{"formula": "strontium aluminum niobate (Sr2AlNbO6)", "sg": "Fm-3m, no. 225", "case": "(001) plane strained biaxially by +3%", "xc": "LAK", "remark": "doubtful", "hole conductivity effective mass (directional harmonic mean) [mₑ]": 1.235}
{"formula": "CaTaNO2", "sg": "P4mm", "xc": "TASK", "remark": "doubtful", "hole conductivity effective mass (directional harmonic mean) [mₑ]": 0.723}
{"formula": "C6H4F8N2O6", "sg": "P-1, no. 2", "case": "(100) plane strained biaxially by -0.8%", "xc": "r2SCAN+D3(BJ)", "remark": "doubtful", "hole conductivity effective mass (directional harmonic mean) [mₑ]": 5.393}
{"formula": "Mg3Pb5S8", "sg": "R3m, no. 160", "xc": "DFT (PBEsol)", "hole conductivity effective mass (directional harmonic mean) [mₑ]": 1.159}
{"formula": "C14H16Cl2N2O6", "sg": "P-1, no. 2", "case": "P = 0.5 GPa", "xc": "rVV10", "remark": "doubtful", "hole conductivity effective mass (directional harmonic mean) [mₑ]": 5.332}
{"formula": "C11H15CuCl2N2O2", "sg": "P1, no. 1", "case": "P = 2 GPa", "xc": "r2SCAN+D3(BJ)", "hole conductivity effective mass (directional harmonic mean) [mₑ]": 3.269}
{"formula": "Cd4Se3Te", "sg": "Cm", "case": "+2.4% biaxial strain in the (100) plane", "xc": "DFT (PBEsol)", "hole conductivity effective mass (directional harmonic mean) [mₑ]": 0.131, "strain energy [meV per atom]": 7.636, "average in-plane stress (tensile positive) [GPa]": 1.806}
{"formula": "In4SiO8", "sg": "C2/m", "xc": "DFT (PBEsol)", "remark": "doubtful", "hole conductivity effective mass (directional harmonic mean) [mₑ]": 3.611}
{"formula": "Cl5HSi2", "sg": "P21/c, no. 14", "xc": "TASK", "hole conductivity effective mass (directional harmonic mean) [mₑ]": 3.477}
{"formula": "Cu2O4Zn", "sg": "I41/a, no. 88", "case": "(001) plane strained biaxially by -2.4%", "xc": "r2SCAN meta-GGA", "remark": "doubtful", "hole conductivity effective mass (directional harmonic mean) [mₑ]": 3.252}
{"formula": "Ba2O5Sc2", "sg": "P4/mmm, no. 123", "case": "P = 9 GPa", "xc": "MS2", "remark": "doubtful", "hole conductivity effective mass (directional harmonic mean) [mₑ]": 1.083}
{"formula": "rubidium dichloroiodide (RbICl2)", "sg": "P63/mmc, no. 194", "xc": "SOGGA11", "remark": "doubtful", "hole conductivity effective mass (directional harmonic mean) [mₑ]": 3.897}